formula; symmetry; case; method; remark; result; measured
FeSeO₃F; P2₁/c, no. 14; neutral antisite selenium on the iron sublattice, 48-atom cell; DFT-HSE06; not the ground state; "calculated widest gap near the Fermi level 2.120 eV; calculated gap between filled and empty levels 0.295 eV; net spin moment of the cell 34 μB; largest spin moment on one atom 4.200 μB"; -
MgPbF₆; R-3, no. 148; -; DFT-HSE06; doubtful; calculated widest gap near the Fermi level 5.442 eV; -
Sn₇ZnO₈; Amm2, no. 38; copper-for-tin substitution (site 2 of 5), 1 in 14; PBEsol+D3(BJ); doubtful; calculated widest gap near the Fermi level 0.590 eV; -
SbBrCl₃; P1, no. 1; neutral missing chlorine atom (site 4 of 6), 30-atom cell; rMS-RPBEl; -; "calculated widest gap near the Fermi level 1.147 eV; calculated gap between filled and empty levels 0.410 eV"; -
tungsten diselenide; -; scandium-for-tungsten substitution in a sheet, 25% Sc; DFT-PBEsol; -; "calculated widest gap near the Fermi level 0.865 eV; calculated gap between filled and empty levels 0.000 eV"; -
Pb₂AlTaO₆; R-3, no. 148; silicon-for-aluminum substitution, 1 in 4; DFT-HSE06; -; "calculated widest gap near the Fermi level 3.728 eV; calculated gap between filled and empty levels 0.000 eV"; -
ordered Hf₀.₆Zr₀.₄S₀.₂Se₁.₈; P3m1, no. 156; neutral antisite hafnium on the zirconium sublattice (site 2 of 2), 45-atom cell; r2SCAN+D3(BJ); -; "calculated widest gap near the Fermi level 0.674 eV; calculated gap between filled and empty levels 0.674 eV"; -
chalcopyrite copper aluminum telluride; -; cadmium-for-copper substitution, 1 in 8; DFT-HSE06; -; "calculated widest gap near the Fermi level 1.941 eV; calculated gap between filled and empty levels 0.000 eV"; undoped CuAlTe2 (I-42d): band gap = 2.06 eV (approximate)
Ba₂LaRuO₆; P-1, no. 2; arsenic-for-oxygen substitution (site 3 of 3), 1 in 18; B1WC; not the ground state; "calculated widest gap near the Fermi level 0.547 eV; calculated gap between filled and empty levels 0.000 eV; net spin moment of the cell 8 μB; largest spin moment on one atom 1.926 μB"; -
Ca₂MgS₃; P-3m1, no. 164; selenium-for-sulfur substitution (next to 6 Ca), 1 in 12; DFT-PBEsol; -; "calculated widest gap near the Fermi level 2.298 eV; calculated gap between filled and empty levels 2.298 eV"; -
BaLaNiBiO6; Cm; neutral Bi-on-La antisite, 40-atom cell; DFT-HSE06; -; "calculated widest gap near the Fermi level 0.224 eV; calculated gap between filled and empty levels 0.224 eV"; -
strontium hafnate; R-3, no. 148; neutral missing strontium atom, 30-atom cell; DFT-r2SCAN; -; "calculated widest gap near the Fermi level 5.000 eV; calculated gap between filled and empty levels 0.000 eV"; undoped SrHfO3 (cubic perovskite, Pm-3m): band gap = 6.1 eV